Calculated properties

crystal & case & method & remark & vertical optical emission energy, defect to valence band, charge +1 before capture [eV] & vertical photoionisation energy for hole release from charge state +2 [eV] \\
\hline
monoclinic HfO2 & Re substituting for Hf, total magnetic moment 1 μB for q = +2 and 2 μB for q = +1 & r²SCAN & the host also self-traps holes; such energies were too low in their lab check & 0.45 & 2.20 \\